Simulation summary

Calculations on a neutral missing Se atom in a sheet of ordered AlTe0.25Se0.25S0.5 (32-atom cell) with LAK (remark: doubtful) yield an ionization potential (IP) of 5.5 eV.